Computed values

ScBiO₄ in Cmmm
functional: HSE06
longest O bond length in the first coordination shell: 2.141 angstrom